Calculated properties

We ran r2SCAN+rVV10 on Te-doped t-HfO2 (P42/nmc, 6.25% Te on cation sites) (no applied stress, one SQS realization with cell contents Hf30Te2O64) (remark: the tetragonal cell is distorted, and is tetragonal only on average) and found that its mean Z* of Te is 5.28 e, its mean Z* of Hf is 5.25 e and its mean Z* of O is -2.63 e.